First-principles data

## monoclinic hafnium oxide (P2$_{1}$/c, No. 14), defect pair of an Y atom occupying a Hf lattice site and H in an interstitial position, overall spin moment 1 μB when the defect charge is +1, 0 μB when it is 0
HSE06 hybrid DFT results
remark: the host also self-traps holes; such energies were too low in their lab check
vertical excitation energy from the VBM to the defect level, initial charge state +1: 1.58 eV

## O$_{2}$ on Al-terminated Ni$_{2}$Al$_{3}$(10-11)
r²SCAN+rVV10//rev-vdW-DF2 results
remark: the same calculation in rev-vdW-DF2 missed its lab check; some starts fell apart, so it may be short-lived
surface binding energy of the adsorbate, E$_{b}$ (negative if bound): -3.88 eV
formation energy with H$_{2}$O(g) and H$_{2}$(g) as reference states: 1.08 eV

## bare W(110) surface, ordered monolayer of the phosphonic acid C6H7O3P (R-PO(OH)2 → RPO3H* + ½ H2, R = phenyl), surface density 4.04 molecules per nm², 2 in each cell
rev-vdW-DF2 results
remark: not checked against measurements; a ring has leant over, and binds through its carbons; a proton has passed between the heads, so the equation gives their average form
energy of reaction per attached molecule starting from the unfunctionalised substrate and the gas (negative if downhill): -3.22 eV
area-normalized reaction energy with respect to the uncoated substrate and the vapor (negative values favorable): -13.0 eV/nm²

## amorphous 1:4:1 indium-gallium-zinc oxide, Ga atom (bonded to 5 O at 1.82 to 1.99 Å), defect-free quenched configuration #5
r2SCAN meta-GGA results
remark: such values missed their lab check; a learned potential made the glass; the sign means little, as η is near 1
NQCC C_Q for Ga-71: 16.5 MHz
asymmetry parameter of the nuclear quadrupole interaction: 0.98

## bare α-Al2O3(1-102), etch step *OH + *OH → *O + H2O(g) (H2O forming from OH and a neighbouring OH; once the site has reacted with 2 HCl), 1.22 nm² cell
RPBE//r²SCAN+rVV10 results
remark: not checked against measurements; the initial surface may have a lower form
activation energy: 1.28 eV
reverse activation barrier with respect to the adsorbed final state: 0.07 eV

## silicon, defect pair of substitutional Sn and Co in an interstitial position, charge +1, spin 1, about C2v symmetry, nucleus: Si with 4 Si at 2.36 to 2.39 Å and 1 Co at 2.70 Å, 2.7 Å from the atom with the most spin
PBEsol on HSE06 geometries results
remark: the isotropic part lacks core polarization
A$_{iso}$(²⁹Si): -4.61 MHz
anisotropic ²⁹Si hyperfine constant b (A∥ = a + 2b): 1.01 MHz

## A-lanthanum oxide, C atom occupying an O lattice site, overall spin moment 1 μB when the defect charge is +1, 2 μB when it is 0, metastable arrangement when it is +1
HISS results
remark: one charge is never the lowest (negative U); a lower electronic state was found; the host also self-traps holes; such barriers missed their lab check, and real ones can be far lower
classical barrier for hole capture at charge state 0 (configuration-coordinate diagram): 0.74 eV
activation barrier for capture of a hole at charge 0, Marcus model: 0.66 eV

## Ge(100)-(2×1), with one OH and one H on each dimer, and every OH on the same side of the row, Cl atom (in BCl2; bonded to B; one of 2 alike) of reacted BCl3 (split into BCl2HO (with OH from the slab, with no bond to the surface) and Cl (on Ge)), coverage 0.78 per nm²
PBEsol ΔSCF on r²SCAN+rVV10 geometries results
remark: its lab check passed, but had no case like this; other products may be lower
Cl 2p3/2 binding energy (referenced to the vacuum level of the adsorbate-free surface, calibrated to one measured line): 204.53 eV

## the gas-phase ligand exchange AlH(CH3)2 + SiCl(CH3)3 → AlH(CH3)Cl + Si(CH3)4
r²SCAN-D4//ωB97X-D3(BJ) results
remark: not checked against measurements
Δ$_{r}$H(298 K): -56.4 kJ mol⁻¹

## Ta(110) bearing 0.8 terrace Cl per nm², etch step *TaO + *Cl → TaOCl(g) (the Ta is an adatom, and takes Cl from the terrace), 1.23 nm² surface cell
r²SCAN+rVV10 results
remark: not checked against measurements
activation barrier relative to the initial state: 0.42 eV
reverse barrier height referenced to the adsorbed products: 0.34 eV

## amorphous indium zinc oxide with an atomic In:Zn ratio of 1:5, O atom (neighbours Zn at 1.95 Å (which has 4 O), Zn at 1.98 Å (4 O), In at 2.13 Å (5 O), In at 2.28 Å (5 O); 2.48 Å from the defect) at an O vacancy (charge 0; the missing O was bonded to 2 In and 2 Zn; nearest metals Zn at 1.7 Å, In at 1.9 Å, In at 2.3 Å, Zn at 2.3 Å and Zn at 2.9 Å)
LAK with a full core hole on r²SCAN geometries results
remark: such values missed their lab check; a learned potential made the glass; it may ionize in a larger cell
O K-edge XAS onset shift vs. the same atom in the defect-free structure: -0.15 eV
ΔE$_{centroid}$ (O K-edge XAS, relative to the same atom without the defect): -0.21 eV

## Al8SbAs7 (F-43m), Ru on Al's site, an ordered alloy, on the 16e site with 3 As + 1 Sb neighbours at a mean 2.49 Å
DD-RSH-CAM results
nearest-neighbour Ru–As distance, charge state +1: 2.37 Å
Ru displacement from the ideal lattice site, charge state +1: 0.05 Å
nearest-neighbour Ru–As distance, charge state 0: 2.39 Å
Ru displacement from the ideal lattice site, charge state 0: 0.11 Å
nearest-neighbour Ru–As distance, charge state -1: 2.44 Å
Ru displacement from the ideal lattice site, charge state -1: 0.14 Å

## IrO(CH2CHCHCH2) adsorbed on Ir(100)
RPBE//rev-vdW-DF2 results
remark: the same calculation in rev-vdW-DF2 missed its lab check; some starts fell apart, so it may be short-lived
formation energy w.r.t. Ir(s) + CH$_{4}$(g) + H$_{2}$O(g) + H$_{2}$(g): 4.89 eV

## bare rutile TiO$_{2}$(110), ordered monolayer of the thiol C12H23F3S (R-SH → RS* + H*, R = 12,12,12-trifluorododecyl, H* on a surface anion), surface density 3.49 molecules per nm², 2 in each cell
optB88-vdW on rev-vdW-DF2 geometries results
remark: this kind of calculation missed its lab check; sensitive to the slab's thickness; such changes were mostly too negative
vacuum level shift ΔE$_{vac}$ on coating, excluding band bending: 0.51 eV

## AlN(0001), with OH on three in four of the top Al atoms and H2O on the rest, Hf atom (bonded to 4 N, and to O of the surface) of intact adsorbed Hf(NMe2)4, coverage 1.00 per nm²
r²SCAN ΔSCF on r²SCAN+rVV10 geometries results
remark: not checked against measurements; the slab has an unscreened polarization field; the surface is metastable, as it has a lower form; at best metastable, as a reacted form is lower; less sure for a transition metal in a compound
shift of the Hf 4f7/2 core-electron binding energy (CEBE) from that of Hf bonded to 4 N in an isolated Hf(NMe2)4 molecule: 0.06 eV
initial-state contribution to the Hf 4f7/2 core-level shift relative to Hf bonded to 4 N in gaseous Hf(NMe2)4: 0.96 eV
screening part of the Hf 4f7/2 shift with respect to Hf bonded to 4 N in gaseous Hf[N(CH3)2]4: -0.90 eV

## low-k OSG Si-C hydrolysis (aqueous, ethylenediamine-assisted, cluster model Si(OSiH$_{3}$)(OH)$_{2}$-CH$_{3}$), 3 extra explicit H2O, [etchant] = 1 M, associative pathway
ωB97M-V/SMD//B3LYP-D4 results
remark: this method missed its lab check
gas-phase electronic energy component of the Gibbs free energy of activation at 25 °C: 72.8 kJ mol⁻¹
implicit solvation term in ΔG‡ (25 °C): 13.1 kJ mol⁻¹
zero-point component ΔE$_{ZPE}$ of the Gibbs activation energy at 25 °C: 5.4 kJ mol⁻¹
ΔH$_{therm}$ contribution to ΔG‡(25 °C): -2.3 kJ mol⁻¹
contribution of the entropy of activation to ΔG‡ at 25 °C (−TΔS‡): 58.9 kJ mol⁻¹